Calculations on wurtzite GaN with Sr on 8.33% of the cation sites and Sn on 8.33% of the cation sites (stress-free, one quasi-random Ga40Sr4Sn4N48 cell) with r2SCAN+rVV10 (remark: not checked against measurements) yield a piezoelectrically stiffened longitudinal sound velocity along the c axis of 7.27 km/s.

With GGA-PBEsol, we obtain for Be/Ge co-substituted wurtzite GaN with cation-site fractions of 16.7% Be and 16.7% Ge (stress-free, one quasi-random Ga32Be8Ge8N48 cell) (remark: not checked against measurements) a piezoelectrically stiffened longitudinal sound velocity along the c axis of 8.20 km/s.

Calculations on Be/Hf co-substituted wurtzite GaN with cation-site fractions of 16.7% Be and 16.7% Hf (stress-free, one quasi-random Ga32Be8Hf8N48 cell) with r²SCAN (remark: not checked against measurements) yield a piezoelectrically stiffened longitudinal sound velocity along the c axis of 6.77 km/s.

Calculations on wurtzite ZnO with Ce on 2.08% of the cation sites and compensating vacancies on 2.08% of the cation sites (stress-free, one quasi-random Zn46CeO48 cell) with LDA (remark: not checked against measurements) yield a piezoelectrically stiffened longitudinal sound velocity along the c axis of 6.41 km/s.

Calculations on Ca/Ge co-substituted wurtzite GaN with cation-site fractions of 12.5% Ca and 12.5% Ge (stress-free, one quasi-random Ga36Ca6Ge6N48 cell) with LDA (remark: not checked against measurements) yield a piezoelectrically stiffened longitudinal sound velocity along the c axis of 7.48 km/s.